Calculated properties

With DFT (r2SCAN), we obtain for the Mn_Al–Ti_Al defect pair in Al [Fm-3m, cubic] (supercell size 108 sites, actual separation 4.91 Å, lattice-site separation 4.88 Å, 2 shared neighboring host atoms, ↑↓ spin configuration) a shortest Ti-Al interatomic distance of 2.80 Å and a displacement of Ti from the ideal lattice site of 0.01 Å.